Simulation summary

a crystal of GaAs with zinc doping of 10^18.1 per cm³, thermally annealed at 500 °C following 750 °C growth at anion share 0.2 under hydrogen at 10^−2 bar was studied in VASP (PBEsol with hybrid band edges) (remark: in holes, at the solubility limit), where its doping limit in cm⁻³ (log10) equals 19.35.
4H-SiC:Al ([Al] = 10^20.7 cm⁻³, growth temperature 1600 °C, anion share 0.7) was studied in our DFT code (r²SCAN) (remark: in holes, at the solubility limit), where its doping limit in cm⁻³ (log10) equals 19.42.
Within VASP (PBEsol with hybrid band edges), SnS, doped with 10^18.2 cm⁻³ Na, grown at 275 °C with anion share 1 (remark: in holes, at the solubility limit) is found to have a doping limit in cm⁻³ (log10) of 19.61.
SnSe (dopant: Ag, doping density: 10^19.3/cm³, growth: 300 °C at anion share 1) was studied in VASP (PBEsol with hybrid band edges) (remark: in holes, at the solubility limit), where its doping limit in cm⁻³ (log10) equals 18.20.
CuScO2 containing 10^19.3 Ca atoms/cm³, grown at 700 °C, anion richness 0.6 (0 = anion-poor, 1 = anion-rich) and copper share 1 was studied in VASP (PBEsol with hybrid band edges) (remark: in holes, at the solubility limit), where its doping limit in cm⁻³ (log10) equals 17.79.
InP, doped with 10^16.3 cm⁻³ Mg, grown at 750 °C with anion share 1 was studied in our DFT code (r²SCAN) (remark: in holes, at the solubility limit), where its doping limit in cm⁻³ (log10) equals 17.28.
diamond (C) with 10^19.6 cm⁻³ of boron incorporated during growth at 1100 °C was studied in VASP (PBEsol with hybrid band edges) (remark: in holes, at the solubility limit), where its doping limit in cm⁻³ (log10) equals 15.86.
Within our DFT code (r²SCAN), GaSb (dopant: Ge, doping density: 10^19.65/cm³, growth: 650 °C at anion share 0) (remark: in holes, at the solubility limit) is found to have a doping limit in cm⁻³ (log10) of 20.69.
a crystal of MoS2 grown under hydrogen at 10^0 bar, anion share 0.75 and a temperature of 680 °C, with phosphorus doping of 10^17.85 per cm³ was studied in VASP (PBEsol with hybrid band edges) (remark: hydrogen from H2 or its compound with the anion, whichever gives it the lower chemical potential; in holes, at the solubility limit), where its doping limit in cm⁻³ (log10) equals 15.70.
MoS2 (dopant: Nb, doping density: 10^19.8/cm³, growth: 1100 °C at anion share 0.76) was studied in HSE06 defect energies with mass action (remark: in holes, at the solubility limit), where its doping limit in cm⁻³ (log10) equals 20.62.
Within VASP (PBEsol with hybrid band edges), SnSe (dopant: Na, doping density: 10^18.2/cm³, growth: 310 °C at anion share 1) (remark: in holes, at the solubility limit) is found to have a doping limit in cm⁻³ (log10) of 19.46.
GaAs (dopant: Zn, doping density: 10^19.7/cm³, growth: 900 °C at anion share 0.7) was studied in HSE (33% exact exchange) defect energies in mass action (remark: in holes, at the solubility limit), where its doping limit in cm⁻³ (log10) equals 20.21.
CdTe with 50% ZnTe, doped with 10^17 cm⁻³ P, grown at 800 °C with anion share 0 was studied in our DFT code (r²SCAN) (remark: in holes, at the solubility limit), where its doping limit in cm⁻³ (log10) equals 19.89.
a crystal of SnO with sodium doping of 10^18.5 per cm³, thermally annealed at 250 °C following 300 °C growth at anion share 1 under hydrogen at 10^−2 bar was studied in our DFT code (r²SCAN) (remark: hydrogen from H2 or its compound with the anion, whichever gives it the lower chemical potential; in holes, at the solubility limit), where its doping limit in cm⁻³ (log10) equals 19.42.
Within HSE (33% exact exchange) defect energies in mass action, CdTe doped with arsenic (10^17.3 cm⁻³) and chlorine (10^16.8 cm⁻³) at a growth temperature of 400 °C and an anion share of 0.2 (remark: in holes, at the solubility limit) is found to have a doping limit in cm⁻³ (log10) of 16.78.
GaP (dopant: Zn, doping density: 10^17/cm³, growth: 900 °C at anion share 0) was studied in HSE (33% exact exchange) defect energies in mass action (remark: in holes, at the solubility limit), where its doping limit in cm⁻³ (log10) equals 18.24.